{"formula": "suredaite (PbSnS3)", "xc": "an optimally tuned hybrid (PBE-based, with a spin-orbit correction)", "theoretical excess of the least direct gap over the band gap, by the optimally tuned hybrid [eV]": 0.04}
{"formula": "CaB2C6", "sg": "Amm2, no. 38", "xc": "an optimally tuned hybrid (PBE-based)", "theoretical excess of the least direct gap over the band gap, by the optimally tuned hybrid [eV]": 0.00, "tuned share of exact exchange at short range [%]": 17.7, "spread of the Wannier function that it's tuned on [Å²]": 2.64}